DFT results

According to r2SCAN+SOC, La$_{2}$GeMoO$_{8}$ (space group I-4) (+0.8% biaxial strain in the (001) plane) has an average volume per atom of 13.8 Å^3/atom.
According to HSE06, Ag$_{3}$CuIn$_{2}$ (space group Pm) (+2.25% shear strain between [001] and [010]) has a N(E) within ~0.2 eV of E$_{F}$ of 0.228 states/eV per atom, a strain-induced change in total energy of 1.033 meV/atom and a stress in shear of 0.713 GPa.
At the HSE06 level, K$_{2}$ZnGeCl$_{6}$ (space group R3) shows a density of 2.086 g/cm³, a mean NN distance of 2.461 Å, a unit-cell edge length a of 7.278 Å and a mean Zn-site bond distance (CN = 3) of 2.192 Å.
According to HISS, SrCu2SiS4 (space group I-42m) (+3.6% biaxial strain in the (001) plane, other dimensions held) (remark: without LO-TO splitting) has a highest Γ-point phonon frequency of 517 1/cm.